Computed values

[HSE06] CaCu2SiTe4 (#42): electron effective mass m* = 0.54 m_0
[r2SCAN+rVV10] NiSeO3 (1 0 0) surface (#62), film thickness 11.7 Å (remark: not the ground state; doubtful: it includes the strain energy of another functional's geometry): specific surface energy = 0.88 J m-2
[r2SCAN] CrW5 (1 0 0) surface (#12), film thickness 9.3 Å: vacuum work function = 4.43 eV
[WC] HgCd7S2Se6 (#156): calculated widest gap in the density of states around E_F = 0.517 eV, calculated energy gap between occupied and unoccupied states = 0.517 eV
[HSE06] Hf3Ru2Ir (P4/mmm), neutral Ru vacancy, 24-atom cell, from the pure elements (remark: doubtful: it includes the strain energy of another functional's geometry): defect formation energy = 2.28 eV
[HSE12s] Ni3Ti2Si4 (#164): mean density of states in a window of roughly ±0.2 eV centred on E_F = 0.354 states/eV per atom
[RS-DDH] Al7P4Sb3 (#146): calculated electronic band gap = 1.80 eV
[optB88-vdW] Pt3CuAl6 (P3m1): calculated electronic band gap = 0.00 eV
[MS-PBEl] Ti3NSe (#63), S_Se center, substituted fraction x = 1/6: mean density of states in a window of roughly ±0.4 eV centred on E_F = 0.579 states/eV per atom
[HSEsol] AgZr2Sc6, thin film exposing the (10-10) face, thickness t ≈ 15 Å (ordered-cell indices), Lu substitution at the outermost Sc sites: mean density of states in a window of roughly ±0.2 eV centred on E_F = 1.057 states/eV per atom
[HSE06] GaNiMgSr (#160): mean density of states in a window of roughly ±0.2 eV centred on E_F = 0.436 states/eV per atom, avg. Fermi velocity v_F = 6.647 10⁵ m/s
[LDA] ScMg11B4N12 (#65), intermediate pair (remark: doubtful: it includes the strain energy of another functional's geometry): defect pairing energy (negative when pairing is favourable) = 0.355 eV
[SG4] ZnAu2Ni (1 1 0) surface (#99), film thickness 6.0 Å: vacuum work function = 4.85 eV
[PBEsol] SnV2O6 (11-20) surface (#162), film thickness 4.9 Å: electron affinity (EA) = 5.34 eV
[SOGGA] V2Mo2S7Te (#156): mean density of states in a window of roughly ±0.4 eV centred on E_F = 0.369 states/eV per atom, degree of spin polarisation around E_F = -16.23 %, maximum local spin moment = 0.725 μ_B
[HSE06] σ-Ni2P2O7 (remark: not the ground state): calculated electronic band gap = 5.05 eV
[r2SCAN+D3(BJ)-ATM] 3R-MoS2 (R3m), I substituting for S (site 2 of 2), 1 in 32: substitution energy = 2.33 eV
[HSE06] Bi2BaLi4 (#166): atomic volume = 25.9 Å3/atom
[PBEsol] SnHfSSe3, neutral V_Se center (site 3 of 3) in a sheet, 24 atoms per supercell (remark: doubtful): ionisation energy = 5.75 eV
[PBEsol] Sr2CuB2O6 (P21/c), neutral Cu-on-Sr antisite, 44-atom cell, from the pure elements (remark: doubtful): defect formation energy = 7.04 eV
[r2SCAN+rVV10] Nb3Ti5C4 (#8), neutral V_Nb center (site 2 of 2), 24 atoms per supercell: mean density of states in a window of roughly ±0.4 eV centred on E_F = 0.555 states/eV per atom
[r2SCAN+rVV10] alpha-VSr2O4 (#139): mean density of states in a window of roughly ±0.4 eV centred on E_F = 0.262 states/eV per atom, degree of spin polarisation around E_F = 94.20 %, maximum local spin moment = 0.851 μ_B
[PBEsol+DMFT] Cr2As (1 0 0) surface (#129), film thickness 5.2 Å: largest long-lived d-shell local moment in the paramagnetic state = 3.754 μ_B, largest instantaneous d-shell moment m_inst = 3.943 μ_B
[PBEsol] Ru3VSi2 (1 1 0) surface (#123), film thickness 4.1 Å: net magnetization = 0.00 μB per atom